Calculations on the (11$\bar{2}$0) surface plane of TiSeS (P6$_3$mc) with r2SCAN+rVV10 yield a specific surface energy of 0.94 J/m².
With r2SCAN+rVV10, we obtain for the (110) surface plane of Cs$_2$SnWN$_4$ (Imm2) a specific surface energy of 0.23 J/m².
With G₀W₀@r2SCAN (with r2SCAN's spin-orbit coupling added), we obtain for RbLiBa$_2$Hg$_2$Se$_2$S$_2$F$_2$ (C2/m) a minimum vertical band gap from one-shot GW with spin-orbit coupling of 2.50 eV and a calculated direct QP gap minus fundamental QP gap (G_0W_0, SOC included) of 0.10 eV.
With r2SCAN, we obtain for Cs$_2$Ba$_4$Sc$_{20}$Hf$_2$Ge$_6$N$_{17}$ (I4/mmm) a decomposition energy (negative if stable) of 95 meV/atom and a N(E$_F$) of 0.23 per eV per atom.